We ran r²SCAN on TbNiSiH$_2$ in #194 (remark: 4f moments left out) and found that its magnetic moment is 0.00 μB/atom.
When Ba$_6$Lu$_3$Cu$_4$InO$_{10}$Se$_4$ in #8 is calculated with r²SCAN, the magnetic moment is 0.00 μB/atom.
We ran GGA-PBEsol on PbCu16Be7Ge8Te32 in P-4 and found that its magnetic moment is 0.00 μB/atom.
We ran r²SCAN on Ta$_6$Ni$_8$Be$_{15}$ in #225 and found that its magnetic moment is 0.00 μB/atom.
We ran r2SCANh on Sr$_3$InN$_3$ in #176 and found that its magnetic moment is 0.00 μB/atom.
We ran r2SCAN+rVV10 on MgRh$_2$S$_4$ in #227 and found that its magnetic moment is 0.00 μB/atom.
We ran r²SCAN on YScAl in I4/mmm and found that its magnetic moment is 0.00 μB/atom.
When Rb$_5$LaBi$_4$Te$_{10}$ in #12 is calculated with r2SCAN+rVV10, the magnetic moment is 0.00 μB/atom.
We ran PBE0 on CsAg$_2$I$_3$ in #62 and found that its magnetic moment is 0.00 μB/atom.
When Ir5Si4 in R-3m is calculated with r²SCAN (remark: the magnetic order is undecided), the magnetic moment is 0.03 μB/atom.
We ran r²SCAN on Tc$_3$CO in #164 and found that its magnetic moment is 0.00 μB/atom.
When LiMgAlSi$_3$As$_6$ in #4 is calculated with HSEsol, the magnetic moment is 0.00 μB/atom.